DFT results

compound	symmetry	theory	calculated band gap [eV]
Sc4Zr2ZnGaC2	I4/mmm, No. 139	r²SCAN-L	0.00